{"formula": "monoclinic NiSnNb2O8", "sg": "C2/m, No. 12", "case": "ε_biax = +0.5% in the (001) plane", "xc": "DFT (PBE)", "remark": "doubtful", "harmonic mean of the directional hole effective masses [m_0]": 7.180}
{"formula": "hexagonal MoReSe4", "sg": "P-6m2, No. 187", "xc": "PBE+D3(BJ)", "unit-cell edge length a [Å]": 3.265, "c lattice constant [Å]": 12.63, "volumetric mass density [g/cm³]": 8.518, "average nearest-neighbour interatomic distance [Å]": 2.527}
{"formula": "In3AlAs3Bi", "sg": "Amm2", "xc": "PW91", "polycrystalline shear modulus in the Voigt-Reuss-Hill approximation [GPa]": 21.92, "Young's modulus (Voigt–Reuss–Hill average) [GPa]": 56.69, "VRH Poisson's ratio": 0.293, "longitudinal wave velocity of the polycrystalline aggregate [km s⁻¹]": 3.710, "v_t (polycrystal) [km s⁻¹]": 2.007, "Debye characteristic temperature from elastic data [K]": 212.9}
{"formula": "cubic InWO3", "sg": "Pm-3m, No. 221", "case": "uniaxially strained by +1.5% along [001]", "xc": "PET-OMat-S (machine-learned potential)", "E(ε) − E(0) [meV/atom]": 2.115, "uniaxial normal stress (compression negative) [GPa]": 3.150}